Simulation summary

- WSe₂ (2H polytype, P63/mmc) containing 6.7×10²⁰ Zr atoms per cm³ on 4.17% of its W lattice sites, layered bulk crystal, periodic neutral dopants, pristine r2SCAN+rVV10 cell, no SOC: TASK on r2SCAN+rVV10 geometries (remark: not checked against measurements; its carriers are neither clearly free nor bound) change in energy on doping of the lowest level arising from the conduction band edge splitting -0.025 eV, spectral weight (split conduction band edge, lowest level) 32 %, doping-induced shift of the second-lowest level of the split conduction band edge 0.072 eV, spectral weight of the second-lowest level of the split conduction band edge 62 %
- low quartz (SiO₂), nearest-neighbor Zr_Si–Oᵢ pair, ground-state structure at each charge state q: DD-r2SCAN (remark: depends on the cell's size; not checked against measurements) pressure dependence of the (-1/-2) level above E_V, d(E_T − E_V)/dP 48 meV/GPa, pressure coefficient of the (-1/-2) transition level relative to the conduction band, as depth below the CBM 81 meV/GPa
- isolated Ru adatom on Ru(0001) with 0.25 ML Cl: r2SCAN+rVV10 (remark: this method missed its lab check on metal adatoms; the adatom is metastable, as it's lower once it enters or rearranges the surface; the slab's magnetism may be an artefact; the added element's arrangement is assumed) adsorption energy referenced to the isolated gas-phase atom (negative if bound) -5.279 eV
- hydroxylated β-Ga₂O₃(010) slab with a terminal OH density of 5.8 nm⁻² and a bridging OH density of 5.8 nm⁻², etch step *Ga + *OH + HF(g) + HF(g) → *Ga-F + HF(g) + H2O(g) (HF turning OH into H2O, with a second HF as the proton's relay), simulation cell of 1.37 nm²: HSE06-D3(BJ)//r2SCAN+rVV10 (remark: the saddle covers only a later part of the step) calculated electronic band gap of the thin slab in the transition structure, with surface states included 4.63 eV
- wurtzite ZnO (space group P6₃mc, No. 186), nearest-neighbor Ag_Zn–In_Zn pair, charge +1, spin 1/2, about C1 symmetry, nucleus: Ag with 4 O at 2.06 to 2.38 Å, part of the defect and with the most spin: PBEsol on HSE06 geometries (remark: transition-metal guests' couplings missed their lab check; the orbital term is left out, and may be large) Fermi contact term a for ¹⁰⁷Ag -8.88 MHz, silver-107 anisotropic hyperfine interaction parameter b (with A∥ = a + 2b) 18.5 MHz
- AlAs (space group F-43m, No. 216), primary As recoil, 46.9 eV PKA bonded to 4 Al, 144-atom supercell, 0 K, recoil along [-0.08 -1 -0.75], 33° from the direction to a bonded neighbor, impact parameter 0.6 Å relative to the As atom 4.0 Å ahead, single trajectory: r2SCAN molecular dynamics number of surviving Al vacancies 1, number of surviving As vacancies 1, final count of defect atoms (interstitials + shifted atoms + antisites) 3, number of same-species replacements 3, final distance of the primary recoil atom from its original lattice site 4.1 Å
- baddeleyite (ZrO₂), nearest-neighbor Cl_O–Si_Zr pair, charge 0, spin 1/2, on the O site with 3 Zr at a mean 2.09 Å, about C1 symmetry, nucleus: Zr with 7 O at 2.07 to 2.27 Å, 3.18 Å from the atom with the most spin: DD-PBE0 on HSE06 geometries (remark: hardly checked against measurements for such a metal; this charge is never the stable one; the orbital term is left out, and may be large; the isotropic part lacks core polarization) Zr-91 spin-dipolar hyperfine constant A_dip (A∥ = A_iso + 2A_dip) -7.26 MHz
- a free-standing (001) film of 6 cation layers cut from θ (C2/m) Al2O3, indexed on a 11.8 × 2.9 × 5.6 Å cell, in-plane lattice relaxed, with areas as cut, bare: r2SCAN+rVV10 (remark: not checked against measurements) mean cation–O bond length for 4-coordinate O at the surface 1.98 Å, average Bader charge of surface O_4c -1.68 e
- elementary step AlI₃* → AlI₂* + I* on Al₃Sc(111) (Al/Sc termination, Cl precoverage 8.6 nm⁻²), in-plane cell area 1.16 nm²: harmonic transition-state theory on RPBE//rev-vdW-DF2 (remark: the saddle has no imaginary mode on a rigid slab; may be too fast, as any rise to the separated fragments isn't counted; the reactant is unbound in this method, so this means little) log10(k_f/s⁻¹) at 200 °C -3.1, log10(k_f/s⁻¹) at 300 °C -0.4, log10(k_f/s⁻¹) at 400 °C 1.4
- amorphous In-Ga-Zn-O (In:Ga:Zn = 3:1:1), In atom (with a share of the trapped electrons; neighbours O at 2.09, 2.12 and 2.22 Å; nearest metal Ga at 2.74 Å; 1.74 Å from the defect) at an O vacancy with one H 3.6 Å away (charge -1; as H on metal; the missing O was bonded to 3 In; the metals nearest to the vacant site are Ga at 1.7 Å, In at 1.7 Å, In at 2.3 Å, In at 3.1 Å and In at 3.1 Å): DFT-r2SCAN (remark: a learned potential made the glass; it may ionize in a larger cell; metals trap two of the electrons, and in HSE06 such forms are almost never as stable as charge +1) sphere-projected s population difference for the same atom (defective minus defect-free) 0.15
- Ga–O bond cleavage in Ga(OH)F(H₂O)-OGa(OH)₂(H₂O) (a cluster model of Ga₂O₃) by H₂O₂ in aqueous solution with the reagent's O–O bond left intact, plus 3 explicit H2O, etchant conc. 1 M, route beginning with attachment of the incoming group to the metal: r2SCAN-D4/SMD//B3LYP-D4 (remark: this method missed its lab check; includes the metal's uptake of water; the metal may hold too few waters; forms with a further bridge, which can be much lower, were left out) product-complex free energy at 25 °C, referenced to the free reactants -6.0 kJ/mol
- amorphous gallium zinc oxide with an atomic Ga:Zn ratio of 1:1, O atom (bonded to 1 Ga and 2 Zn; 2.74 Å from the defect) at an O vacancy holding one H (charge +1; as H on metal; the missing O was bonded to 2 Ga and 1 Zn; nearest metals Ga at 1.5 Å, Ga at 2.1 Å, Zn at 2.3 Å, Ga at 3.3 Å and Ga at 3.4 Å): HSE06 on r2SCAN geometries (remark: such values missed their lab check; a learned potential made the glass) ¹⁷O QCC (C_Q) -3.05 MHz